compound; case; method; remark; relative enthalpy at 298 K (vs. separated reactants) [kJ/mol]
the reactant complex of the gas-phase protolysis Ir(NH2)F5 + NH3 → Ir(NH2)2F4 + HF; quartet; PW6B95-D3(BJ)//ωB97X-D3(BJ); "not checked against measurements; strong spin-orbit coupling is left out"; -41.9